Compound & Space group & System & Theory & Result \\
\hline
titanite-type CaGe$_2$O$_5$ & C2/c, no. 15 & +2.4% biaxial strain in the (100) plane, other dimensions held & r2SCAN & strain energy per atom 13.66 meV atom⁻¹; avg. in-plane stress (+ = tension) 8.125 GPa \\
CoNiCu$_3$ & Imm2, no. 44 & +5.4% shear strain between [001] and [010] & EAM (force field) & strain energy per atom 10.00 meV atom⁻¹; shear stress component 5.115 GPa \\